At the B2GP-PLYP-D3(BJ)//ωB97X-D3(BJ) level, the gas-phase ion-pair formation e⁻ + CrO2H(OiPr) → CrO2H⁻ + OiPr⁺ (rearranged) + e⁻ (remark: not checked against measurements; the double hybrid and the other functionals disagree) shows a thermochemical threshold energy at 0 K of 7.76 eV.
According to CCSD(T)//ωB97X-D3(BJ), the dissociation of gas-phase SiF3(NH3) on electron capture into neutral F and a loose fragment complex of overall formula SiF2(NH3)⁻ (remark: not checked against measurements) has a thermochemical threshold energy at 0 K of 4.39 eV.
According to B2GP-PLYP-D3(BJ)//ωB97X-D3(BJ), dissociative electron attachment to gas-phase WOCl4 yielding WCl4⁻ + O (remark: not checked against measurements) has a thermochemical threshold energy at 0 K of 4.30 eV.
At the r²SCAN-D4//ωB97X-D3(BJ) level, the gas-phase dissociative ionization e⁻ + SiMe3(OMe) → SiMe3⁺ + OCH3 + 2 e⁻ (remark: not checked against measurements) shows a thermochemical threshold energy at 0 K of 10.99 eV.
According to B2GP-PLYP-D3(BJ)//ωB97X-D3(BJ), the gas-phase dissociative ionization e⁻ + AlHPh → AlPh + H⁺ + 2 e⁻ (remark: not checked against measurements) has a thermochemical threshold energy at 0 K of 15.51 eV.
According to CCSD(T)//ωB97X-D3(BJ), the gas-phase dissociative electron attachment e⁻ + LaCl2I → LaCl2⁻ + I (remark: not checked against measurements; includes a large, rough spin-orbit shift) has a thermochemical threshold energy at 0 K of 2.36 eV.
At the ωB97M-V//ωB97X-D3(BJ) level, the gas-phase dissociative electron attachment e⁻ + SiMe(OMe)3 → Si(OMe)3⁻ + CH3 (remark: not checked against measurements) shows a thermochemical threshold energy at 0 K of 2.70 eV.
According to CCSD(T)//ωB97X-D3(BJ), the electron-induced dipolar dissociation of gaseous SbCl3(OH2) into Cl⁻ and SbCl2(OH2)⁺ (remark: not checked against measurements) has a thermochemical threshold energy at 0 K of 7.00 eV.
According to B2GP-PLYP-D3(BJ)//ωB97X-D3(BJ), the gas-phase dissociative ionization e⁻ + HfCpH3 → HfH3 + Cp⁺ + 2 e⁻ (remark: not checked against measurements) has a thermochemical threshold energy at 0 K of 13.30 eV.
According to ωB97M-V//ωB97X-D3(BJ), the gas-phase dissociative electron attachment e⁻ + SiH3(hfac) → SiH3⁻ + hfac (hfac: hexafluoroacetylacetonato) (remark: not checked against measurements) has a thermochemical threshold energy at 0 K of 2.73 eV.
According to r²SCAN-D4//ωB97X-D3(BJ), electron-impact dissociative attachment of Hf(CF3)Cl3 gas forming Hf(CF3)Cl2 and Cl⁻ (remark: not checked against measurements) has a thermochemical threshold energy at 0 K of 1.86 eV.
At the ωB97M-V//ωB97X-D3(BJ) level, the gas-phase dissociative electron attachment e⁻ + SnMe3(SiMe3) → SnMe3⁻ + SiMe3 (remark: not checked against measurements) shows a thermochemical threshold energy at 0 K of 1.42 eV.
According to ωB97M-V//ωB97X-D3(BJ), the electron-induced dipolar dissociation of gaseous ReOF into F⁻ and ReO⁺ (remark: not checked against measurements; a ground state's spin is unsure) has a thermochemical threshold energy at 0 K of 11.17 eV.
According to B2GP-PLYP-D3(BJ)//ωB97X-D3(BJ), the F⁻ + RuH2⁺ (rearranged) ion-pair channel of gas-phase RuH2F under electron impact (remark: not checked against measurements; a species has a lower, rearranged form) has a thermochemical threshold energy at 0 K of 8.09 eV.
According to PBE0-D3(BJ)//ωB97X-D3(BJ), the gas-phase dissociative electron attachment e⁻ + ZrCp(NH2) → Zr(NH2) + Cp⁻ (remark: not checked against measurements; a ground state's spin is unsure) has a thermochemical threshold energy at 0 K of 2.93 eV.
According to B2GP-PLYP-D3(BJ)//ωB97X-D3(BJ), the gas-phase dissociative electron attachment e⁻ + Mo(O)MeCl → MoMeCl⁻ + O (remark: not checked against measurements) has a thermochemical threshold energy at 0 K of 5.40 eV.
At the ωB97M-V//ωB97X-D3(BJ) level, dissociative electron attachment to gas-phase SnH2F yielding SnH2⁻ + F (remark: not checked against measurements) shows a thermochemical threshold energy at 0 K of 2.73 eV.
At the B2GP-PLYP-D3(BJ)//ωB97X-D3(BJ) level, dissociative electron attachment to gas-phase VI2 yielding VI⁻ + I (remark: not checked against measurements; a ground state's spin is unsure) shows a thermochemical threshold energy at 0 K of 2.14 eV.
At the r²SCAN-D4//ωB97X-D3(BJ) level, dissociative electron attachment to gas-phase HfF4(C2H4) producing HfF4⁻ and C2H4 (remark: not checked against measurements) shows a thermochemical threshold energy at 0 K of -0.07 eV.
At the ωB97M-V//ωB97X-D3(BJ) level, the gas-phase dissociative ionization e⁻ + AlH2(nBu) → AlH(nBu) + H⁺ + 2 e⁻ (remark: not checked against measurements) shows a thermochemical threshold energy at 0 K of 17.14 eV.
According to ωB97M-V//ωB97X-D3(BJ), the AlCl(PH3)⁺ + Cl + 2e⁻ channel in electron ionization of gaseous AlCl2(PH3) (remark: not checked against measurements) has a thermochemical threshold energy at 0 K of 10.95 eV.
According to CCSD(T)//ωB97X-D3(BJ), the gas-phase electron-impact dissociative ionization SnH2(OH) + e⁻ → SnH2⁺ (weakly bound complex) + OH + 2e⁻ (remark: not checked against measurements) has a thermochemical threshold energy at 0 K of 10.48 eV.
At the PBE0-D3(BJ)//ωB97X-D3(BJ) level, the gas-phase dissociative ionization e⁻ + Hf(CF3)(OMe)3 → Hf(CF3)(OMe)2 + OCH3⁺ (rearranged) + 2 e⁻ (remark: not checked against measurements) shows a thermochemical threshold energy at 0 K of 12.61 eV.
According to CCSD(T)//ωB97X-D3(BJ), the gas-phase ion-pair formation e⁻ + nPrCHO → CH2CHO⁻ + C2H5⁺ + e⁻ (parent molecule: butanal) (remark: not checked against measurements) has a thermochemical threshold energy at 0 K of 9.78 eV.